Computed values

Task: estimate the r2SCAN meta-GGA result for Zr2TaMn3 [P4/mmm, No. 123] (lattice parameters set to Ti2TaMn3 values) (remark: doubtful: the cells may be in different spin or electronic states, so their differences needn't come from the stated change).
Answer: density of states within about 0.2 eV of the Fermi energy 0.585 states/eV per atom

Q: What does HSE06+D3(BJ) give for CBr4N2S3 [Pna21, No. 33]?
A: The theoretical lowest direct band-gap energy E_dir is 2.263 eV.